First-principles data

Sc2InS (R3m) by DFT (PBEsol) → cell volume per atom 20.3 Å³ per atom